Calculations on nickel-site iron (Fe_Ni) in AgAl6Cu2Ni (P3m1) (1/4 substitution) with r2SCAN yield a density of states N(E) averaged over approximately EF ± 0.4 eV of 0.214 states/eV per atom.

With PBEsol, we obtain for the AlTi3 (001) surface (Pmmn) (d_slab = 10.1 Å) an E_vac − EF of 3.48 eV.

With r2SCAN+SOC, we obtain for the Ba2Rh (11-20) surface (P-3m1) (d_slab = 8.8 Å) (remark: doubtful) a density of states N(E) averaged over approximately EF ± 0.2 eV of 0.880 states/eV per atom.

Calculations on a neutral iodine-site vacancy (V_I) in Bi2IO4Pr (P4/mmm) (32-atom host supercell) with r2SCAN yield a density of states N(E) averaged over approximately EF ± 0.4 eV of 0.208 states/eV per atom, a spin polarisation in the vicinity of the Fermi level of 65.60 %, a total spin magnetic moment of the cell of 8.029 μB and a maximum site-projected spin moment of 1.838 μB.